First-principles data

HSE12s gives PtGe2 [Fm-3m] an elastic stiffness coefficient c44 of 16.08 GPa, a Poisson's ratio (Hill) of 0.437, a polycrystalline P-wave velocity of 3.860 km/s, a polycrystalline shear wave velocity of 1.289 km/s and a Debye temperature (elastic) of 166.8 K.